Calculated properties

We ran r2SCAN+rVV10 on the reaction O-H* + Hf(NMe2)4 → O-Hf(NMe2)3* + HNMe2 (Hf(NMe2)4 = tetrakis(dimethylamido)hafnium) at a full inhibitor layer of phenylphosphonic acid (bound by PhPO3H2 + OH* → PC6H5O3* + H* + H2O; 3.3 per nm²) on amorphous HfO₂ with 6.7 OH per 100 Å² of surface (1.19 nm² cell) (remark: one patch of a glass that a learned potential made) and found that its Bader partial charge on the reacting O atom in the transition-state structure is -1.34 e, its Bader partial charge on the reacting H atom in the transition-state structure is 0.56 e, its Bader partial charge on the reacting Hf atom in the transition-state structure is 2.46 e and its Bader partial charge on the reacting N atom in the transition-state structure is -1.25 e.
When an inhibitor layer of octylphosphonic acid (bound by OctPO3H2 + NH2* → PC8H18O3* + NH3) on NH₂/NH-terminated amorphous Si₃N₄ (4.3 NH₂/nm², 4.3 NH/nm²) (1.16 nm² cell) is calculated with rev-vdW-DF2//r2SCAN+rVV10 (remark: r2SCAN+rVV10 missed its lab check on layers' densities and losses; one patch of a glass that a learned potential made; the slab has a lower form), the saturated surface coverage, with filling stopped when sites run out or the energy gain per further molecule is more than 0.9 eV below that of the first is 4.3 molecules per nm².
When the reaction [C6H6N]* + InMe3 → Me* + [C6H6N]InMe2 (InMe3 = trimethylindium) at a full inhibitor layer of aniline (bound by aniline + OH* → C6H6N* + H2O; 4.5 per nm²) on amorphous Al2O3 with 7.2 OH per nm² (1.11 nm² cell) is calculated with rev-vdW-DF2//r2SCAN+rVV10 (remark: not checked against measurements; one patch of a glass that a learned potential made; the slab has a lower form), the apparent barrier (transition state vs. separated reactants) is 1.78 eV, the activation barrier from the adsorbed state is 2.18 eV, the ΔE_rxn (separated reactants → adsorbed products) is 1.61 eV and the reaction energy from the separated reactants to the separated products is 2.04 eV.
When the reaction [C6H9]* + RuO4 → [C6H9]O2RuO2* at a full inhibitor layer of 1-hexyne (bound by BuCCH → C6H9* + ½ H2; 5.6 per nm²), less one molecule per cell, on TiN(100) (clean surface) (1.78 nm² cell, gas at 10 Pa) is calculated with transition-state theory on r2SCAN+rVV10 (remark: not checked against measurements; an unconfirmed saddle; its electronic state is in doubt; other bonds change too; with estimated vibrations), the base-10 logarithm of the reverse rate coefficient in s⁻¹ at 250 °C is 10.4 and the lg of the reactive collision probability at the surface at 250 °C is 0.0.
We ran optB88-vdW//r2SCAN+rVV10 on the reaction Ru(CO)3(tmm·H)* + H2 → RuH(CO)3* + tmm·H2 on amorphous WO3 with 4.1 OH per nm² (a model of tungsten's native oxide), carrying the product of O-H* + Ru(tmm)(CO)3 → O-Ru(CO)3(tmm·H)* (1.46 nm² cell) (remark: not checked against measurements; a higher saddle may lie on the way; an approximate top, which may be no true saddle; one patch of a glass that a learned potential made) and found that its activation barrier from the adsorbed state is 1.32 eV and its apparent barrier (transition state vs. separated reactants) is 1.21 eV.
When the reaction HfCp2Cl2 → Hf(C5H5)Cl2* + C5H5* (HfCp2Cl2 = dichlorobis(cyclopentadienyl)hafnium) on distorted cubic TaN(100), bare (1.54 nm² cell, gas at 10 Pa) is calculated with transition-state theory on rev-vdW-DF2//r2SCAN+rVV10 (remark: this method missed its lab check on sticking probabilities; a higher saddle may lie on the way; a structure isn't fully relaxed; its electronic state is in doubt; the ideal slab's distortion is peculiar to this cell; the product can fall back, so it assumes a further step that takes 1 s; the saddle covers only part of the step; with estimated vibrations), the log10 of the net rate per site in s⁻¹ at 150 °C, ignoring competing reactions is 3.7, the log10 of the net rate per site in s⁻¹ at 250 °C, ignoring competing reactions is 3.1, the log10 of the net rate per site in s⁻¹ at 350 °C, ignoring competing reactions is 2.6 and the log10 of the net rate per site in s⁻¹ at 450 °C, ignoring competing reactions is 2.1.
We ran optB88-vdW//r2SCAN+rVV10 on the reaction O-H* + MoCl5 → O-MoCl4* + HCl at a full inhibitor layer of phenol (bound by phenol + OH* → C6H5O* + H2O; 4.1 per nm²), less one molecule per cell, on amorphous SiO2 with 4.1 OH per nm² (1.45 nm² cell) (remark: not checked against measurements; one patch of a glass that a learned potential made; the slab has a lower form) and found that its apparent barrier (transition state vs. separated reactants) is 1.47 eV, its activation barrier from the adsorbed state is 2.34 eV, its transition-state destabilization by the inhibitor (positive if raised), inhibited minus uninhibited surface at their respective best sites is 2.09 eV, its ΔE_rxn (separated reactants → adsorbed products) is 1.16 eV and its reaction energy from the separated reactants to the separated products is 0.96 eV.
We ran transition-state theory on HSE06-D3(BJ)//r2SCAN+rVV10 on the reaction Ru(cymene)(chd) → Ru(cymene)* + chd (Ru(cymene)(chd) = (1,3-cyclohexadiene)(p-cymene)ruthenium) on monoclinic ZrO₂(-111), hydroxylated (4.5 bridging OH per nm²) (1.33 nm² cell, gas at 10 Pa) (remark: r2SCAN+rVV10 missed its lab check on sticking probabilities; a higher saddle may lie on the way; a lower path may exist; an approximate top, which may be no true saddle; crowded by its periodic images; other bonds change too) and found that its Arrhenius activation energy of the surface reaction starting from the adsorbed state at 250 °C is 2.42 eV, its lg(k/s⁻¹) for the reaction starting from the adsorbed state, 250 °C is -9.0, its base-10 logarithm of the reverse rate coefficient in s⁻¹ at 250 °C is 2.7 and its lg of the reactive collision probability at the surface at 250 °C is -14.7.
We ran r2SCAN+rVV10 on the reaction SiMe3(NMe2) → SiMe3* + NMe2* (SiMe3(NMe2) = (dimethylamino)trimethylsilane) on wurtzite-phase ZnO(0001) hydroxylated to a coverage of 5.6 bridge-bonded OH per nm² (1.08 nm² cell) (remark: an unconfirmed saddle; the polar slab has an unscreened field; the saddle may be that of another motion) and found that its Bader partial charge on the reacting O atom in the transition-state structure is -1.25 e and its Bader partial charge on the reacting Si atom in the transition-state structure is 2.97 e.
When the reaction Ru(dmbd)(CO)2* + H2 → RuH(dmbd)(CO)2* + H* (with that H on an atom that held the fragment) on amorphous MoO3 with 4.1 OH per nm² (a model of molybdenum's native oxide), carrying the product of Ru(dmbd)(CO)3 → Ru(dmbd)(CO)2* + CO (1.46 nm² cell, gas at 10 Pa) is calculated with transition-state theory on optB88-vdW//r2SCAN+rVV10 (remark: not checked against measurements; a structure isn't fully relaxed; from a constrained structure, not a true saddle; its electronic state is in doubt; one patch of a glass that a learned potential made; the adsorbed and transition states count from slightly different forms of the surface; the precursor's own reaction is doubtful; the product can fall back, so it assumes a further step that takes 1 s; the reference surface relaxed to a lower form; with estimated vibrations), the log10 of the net rate per site in s⁻¹ at 150 °C, ignoring competing reactions is -6.6, the log10 of the net rate per site in s⁻¹ at 250 °C, ignoring competing reactions is -6.1, the log10 of the net rate per site in s⁻¹ at 350 °C, ignoring competing reactions is -6.9 and the log10 of the net rate per site in s⁻¹ at 450 °C, ignoring competing reactions is -7.4.
When the reaction [C6H5N]H* + InCp → [C6H5N]In* + CpH (InCp = (cyclopentadienyl)indium) at a full inhibitor layer of aniline (bound by aniline → C6H6N* + ½ H2; 2.6 per nm²) on bare Mo(110) (1.54 nm² cell, gas at 10 Pa) is calculated with transition-state theory on r2SCAN+rVV10 (remark: not checked against measurements; with estimated vibrations), the Ea for desorption of the gaseous product (Arrhenius, 250 °C) is 0.62 eV, the log10(ν_des / s⁻¹) of the gaseous product at 250 °C is 17.1 and the log10 of the rate coefficient for desorption of the gaseous product in s⁻¹ at 250 °C is 11.2.
When the reaction HfCp2Me2 → C12H15Hf* + H* (by C-H scission; HfCp2Me2 = bis(cyclopentadienyl)dimethylhafnium) on pristine Co(0001) (0.84 nm² cell) is calculated with RPBE//r2SCAN+rVV10 (remark: not checked against measurements; its electronic state is in doubt; other bonds change too), the ΔE_rxn (separated reactants → adsorbed products) is 1.38 eV.
When the reaction C4H9S* + H* → BuSH at a full inhibitor layer of butanethiol (bound by BuSH + OH* → C4H9S* + H2O; 5.8 per nm²) on hydroxylated hexagonal La₂O₃(0001) (10.0 OH/nm²) (1.20 nm² cell) is calculated with transition-state theory on rev-vdW-DF2//r2SCAN+rVV10 (remark: r2SCAN+rVV10 missed its lab check on layers' densities and losses; the slab has a lower form; the surface has many forms, and lower ones may exist), the Arrhenius activation energy in the forward direction at 250 °C is 0.56 eV, the log10 of the first-order rate constant of the forward reaction in s⁻¹ at 250 °C is 7.4, the base-10 logarithm of the reverse rate coefficient in s⁻¹ at 250 °C is 11.9, the Ea for desorption of the gaseous product (Arrhenius, 250 °C) is 0.59 eV and the log10 of the rate coefficient for desorption of the gaseous product in s⁻¹ at 250 °C is 12.2.
When the reaction Ge-H* + Hf(NMe2)4 → Ge-NMe2* + HfH(NMe2)3 (Hf(NMe2)4 = tetrakis(dimethylamido)hafnium) on 2×1-reconstructed Ge(100) with both atoms of each dimer terminated by one H apiece (1.28 nm² cell) is calculated with r2SCAN+rVV10, the Ge–N bond length of the newly formed bond in the product is 1.86 Å.
When the reaction HfCl4 → HfCl3* + Cl* at a full inhibitor layer of (dimethylamino)trimethylsilane (bound by SiMe3(NMe2) → SiC5H14N* + ½ H2; 2.2 per nm²), less one molecule per cell, on bare Ru(10-10) (0.92 nm² cell) is calculated with r2SCAN+rVV10 (remark: r2SCAN+rVV10's magnetism here may be an artefact), the reacting Hf···Cl separation at the transition state is 3.14 Å, the reacting Hf···Ru separation at the transition state is 2.73 Å and the reacting Cl···Ru separation at the transition state is 2.44 Å.
When the reaction MoOF4 → MoOF3* + F* at a full inhibitor layer of butanethiol (bound by BuSH → C4H9S* + ½ H2; 6.1 per nm²) on pristine W(110) (1.48 nm² cell) is calculated with rev-vdW-DF2//r2SCAN+rVV10 (remark: not checked against measurements), the ΔE_rxn (separated reactants → adsorbed products) is -1.81 eV.
When methoxo(methyl)bis(methylcyclopentadienyl)hafnium adsorbed on NiAl(110) (clean surface) (0.92 nm² cell, gas at 10 Pa) is calculated with transition-state theory on rev-vdW-DF2//r2SCAN+rVV10 (remark: not checked against measurements), the log10 of the equilibrium fractional coverage of the molecular (non-dissociated) precursor state at 250 °C, ignoring its reactions is -6.6.
When the reaction Mo(C6H6)2 → Mo(C6H6)* + C6H6 on amorphous TiO₂ with 4.1 OH per 100 Å² of surface (1.46 nm² cell, gas at 10 Pa) is calculated with transition-state theory on HSE06-D3(BJ)//r2SCAN+rVV10 (remark: r2SCAN+rVV10 missed its lab check on sticking probabilities; a lower path may exist; a spin crossing wasn't calculated; an electron probably moves on adsorption; one patch of a glass that a learned potential made; the adsorbed molecule is an ion; the saddle covers only part of the step; the saddle may be that of another motion), the Arrhenius activation energy of the surface reaction starting from the adsorbed state at 250 °C is 0.87 eV and the lg(k/s⁻¹) for the reaction starting from the adsorbed state, 250 °C is 4.7.
We ran transition-state theory on rev-vdW-DF2//r2SCAN+rVV10 on (cyclopentadienyl)tris(dimethylamido)hafnium adsorbed on 4H-SiC(0001) slab with every top-layer silicon atom terminated by one hydrogen atom (0.98 nm² cell, gas at 10 Pa) (remark: not checked against measurements; on the hexagonally stacked one of this polytype's two terraces) and found that its log10 of the equilibrium fractional coverage of the molecular (non-dissociated) precursor state at 250 °C, ignoring its reactions is -10.1.
We ran transition-state theory on rev-vdW-DF2//r2SCAN+rVV10 (no better than guessing on published processes) on the initial uptake of diethylzinc with no inhibitor on clean Mo(110) surface versus an a-HfO₂ surface with 6.7 OH groups per nm² (precursor at 10 Pa) (remark: this method missed its lab check on sticking probabilities; first steps on ideal surfaces, not a film's selectivity; one patch of a glass that a learned potential made; this approach missed its lab check on selectivity; uptake on Mo(110) may be too high) and found that its log10 of the uptake selectivity for Mo(110) over HfO₂ (ratio of rates) at 150 °C is 2.9, its log10 of the uptake selectivity for Mo(110) over HfO₂ (ratio of rates) at 250 °C is 3.4 and its log10 of the uptake selectivity for Mo(110) over HfO₂ (ratio of rates) at 350 °C is 3.7.
When bis(ethylbenzene)molybdenum adsorbed on pristine Cu(111) (1.48 nm² cell) is calculated with optB88-vdW//r2SCAN+rVV10 (remark: not checked against measurements; a structure isn't fully relaxed; crowded by its periodic images; the adsorbed molecule is an ion), the adsorption energy for molecular (undissociated) adsorption, negative if favorable is -1.58 eV.
When the reaction MoO2Cl2 → MoO2Cl* + Cl* at a full inhibitor layer of aniline (bound by aniline + OH* → C6H6N* + H2O; 3.6 per nm²), less one molecule per cell, on wurtzite CoO(0001) with 5.7 bridging OH per nm² (a model of cobalt's native oxide) (1.40 nm² cell) is calculated with r2SCAN+rVV10 (remark: not checked against measurements; from a constrained structure, not a true saddle; the constraint may raise the top), the apparent barrier (transition state vs. separated reactants) is -2.17 eV, the activation barrier from the adsorbed state is 0.07 eV and the transition-state destabilization by the inhibitor (positive if raised), inhibited minus uninhibited surface at their respective best sites is 0.31 eV.
We ran transition-state theory on HSE06-D3(BJ)//r2SCAN+rVV10 on the reaction Si-H* + Ru(acac)2(CO)2 → Si-Ru(acac)(CO)2* + Hacac (Ru(acac)2(CO)2 = bis(acetylacetonato)dicarbonylruthenium) on 2×1-reconstructed Si(100) with both atoms of each dimer terminated by one H apiece (2.36 nm² cell, gas at 10 Pa) (remark: r2SCAN+rVV10 missed its lab check on sticking probabilities; the saddle may be that of another motion) and found that its Arrhenius activation energy of the surface reaction starting from the adsorbed state at 250 °C is 1.52 eV, its lg(k/s⁻¹) for the reaction starting from the adsorbed state, 250 °C is -1.8, its base-10 logarithm of the reverse rate coefficient in s⁻¹ at 250 °C is -2.5 and its lg of the reactive collision probability at the surface at 250 °C is -14.6.
We ran transition-state theory on rev-vdW-DF2//r2SCAN+rVV10 (no better than guessing on published processes) on the initial uptake of (1-ethyl-1,4-cyclohexadiene)(ethylbenzene)ruthenium with no inhibitor on (2×1)-reconstructed Si(100) with each dimer atom capped by a single Cl compared with amorphous SiO₂ bearing 4.1 OH/nm² (precursor at 10 Pa) (remark: this method missed its lab check on sticking probabilities; first steps on ideal surfaces, not a film's selectivity; one patch of a glass that a learned potential made; the limits are for a further step that takes 1 s or no time; the reference surface relaxed to a lower form; the slab has a lower form; this approach missed its lab check on selectivity; uptake on Cl-terminated Si may be too low; uptake on SiO2 is rough) and found that its lower bound on log10 of the uptake rate on chlorine-terminated silicon relative to SiO₂ at 150 °C is -21.7 and its upper limit of the log10 uptake rate ratio, Cl-terminated Si vs. SiO₂, at 350 °C is -7.1.
When the reaction O-[C3H9Si]* + MoCl5 → O-MoCl4* + [C3H9Si]Cl at a full inhibitor layer of (dimethylamino)trimethylsilane (bound by SiMe3(NMe2) + H* → SiC3H9* + C2H7N; 3.3 per nm²) on Si₀.₅Ge₀.₅(100):OH,H with OH on Si and H on Ge in each dimer, alternating sides along the row (1.22 nm² cell) is calculated with HSE06-D3(BJ)//r2SCAN+rVV10 (remark: not checked against measurements; a higher saddle may lie on the way; an electron may have moved between the precursor and the surface; from a constrained structure, not a true saddle; its electronic state is in doubt; one random arrangement of the alloy), the activation barrier from the adsorbed state is 3.67 eV.
We ran optB88-vdW//r2SCAN+rVV10 on H2 adsorbed on amorphous Ta2O5 with 4.7 OH per nm², carrying the product of Ru(PhEt)(Et-chd) → RuC8H12* + C8H10* (and then C8H10 leaves to the gas) (1.27 nm² cell) (remark: not checked against measurements; includes a rearrangement of the surface; one patch of a glass that a learned potential made; the precursor's own reaction is doubtful; the slab has a lower form) and found that its adsorption energy for molecular (undissociated) adsorption, negative if favorable is -0.17 eV.